Calculated properties

crystal & system & method & average DOS within approximately ±0.2 eV of the Fermi level [states/eV per atom] \\
\hline
niobium(IV) selenide (NbSe2) & nanosheet & revPBE & 0.922 \\